At the r2SCAN+D3 level, 1T-CNb₂S₂ shows a density of 5.46 g/cm³ and a states at Fermi level of 0.29 per eV per atom.

When K3AgO2 (P212121) is measured, the density is 3.45 g/cm³ (single crystal). At the DFT-r2SCAN level, K3AgO2 [Ibam] shows a density of 3.50 g/cm³ and a cohesive energy of 2.90 eV/atom.

At the DFT-r2SCAN level, FeIr₄Rh [Cmmm] shows a density of 18.53 g/cm³, an energy above competing phases of 24 meV/atom, a cohesive energy of 6.50 eV/atom and a states at Fermi level of 0.76 per eV per atom.

At the rev-vdW-DF2 level, GeI₂La₂ [R3̄m] shows a density of 5.42 g/cm³ and an energy above competing phases of -10 meV/atom.